First-principles data

Calculations on KBaB5O9 [P21/c] (on the r2SCAN structure) with B3LYP yield a calculated energy band gap of 7.06 eV.
With vdW-DF-cx, we obtain for sperrylite (PtAs<sub>2</sub>) a longitudinal wave velocity v<sub>l</sub> of 5.06 km s⁻¹, a v<sub>T</sub> of 2.92 km s⁻¹ and a Debye characteristic temperature of 366 K. In experiments on PtAs2 (Pa-3), the Debye temperature is 325 K (approximate).